DFT results

Within LAK, Ti (titanium) in Cmcm is found to have a density of states within about 0.4 eV of the Fermi energy of 0.954 states/eV per atom. The point defect N_C in CrTiC₂ in R3̄m (1 in every 14 substituted) was studied in DFT (PBE) (remark: doubtful), where its substitution energy E_sub equals -1.54 eV. Within DFT (PBE), the (110) surface of Sc2Ta2GaAs in F222 (4.5 Å film) is found to have a surface energy γ of 1.52 J m-2. Within SevenNet-0 (machine-learned potential), the (0001) surface of hexagonal La2O3 in P-3m1 (12.1 Å film) is found to have a surface energy γ of 0.67 J m-2. Within DFT (PBE), SnGeSi₆O₁₆ in C2 (remark: doubtful: it includes the strain energy of another functional's geometry) is found to have a formation enthalpy of -2.37 eV atom⁻¹. The point defect S_P in ordered SnAs₀.₇₅P₀.₂₅ in Pm3̄m (1 in every 4 substituted) was studied in DFT (PBE), where its density of states within about 0.4 eV of the Fermi energy equals 0.373 states/eV per atom. Within r2SCAN meta-GGA, the point defect Liᵢ⁰ in GeSi₂ in P3m1 (Ge-rich limit, 24-atom supercell) (remark: doubtful: it includes the strain energy of another functional's geometry) is found to have a defect formation energy of 0.56 eV. Ge substituting for P (site 4 of 4) in Cu4SnP10 in R3m (10% Ge) was studied in r2SCAN meta-GGA, where its lattice constant a equals 7.357 angstrom, its c-axis length equals 17.76 angstrom, its mean distance between the dopant and its 3 nearest neighbours equals 2.350 angstrom and its relative change in volume per atom equals 2.340 %. The (100) surface of monoclinic CoGe in C2/m (17.1 Å film) was studied in DFT (PBEsol), where its surface energy γ equals 2.02 J m-2. A 2D form of HfSeTe in P3m1 (2 monolayers) was studied in PBE+D3(BJ) (remark: doubtful), where its workfunction equals 4.84 eV. The (001) surface plane of Sn₂In₂Au in C2/m (d_slab = 12.7 Å) was studied in revPBE, where its calculated bandgap equals 0.00 eV. SnSi₃GeC₃ in Cm was studied in PET-MAD-S 1.6 (machine-learned potential), where its formation enthalpy equals 0.34 eV atom⁻¹.